With r2SCAN, we obtain for cubic CaNiSb in F4̄3m, no. 216 an occupied Ni d-band width (central 80% of states) of 1.92 eV.